DFT results

Calculations on InGa4AlP6 in Pmm2 (+1% uniaxial strain along [001]) with HSE06 yield an electron effective mass of 0.38 electron masses.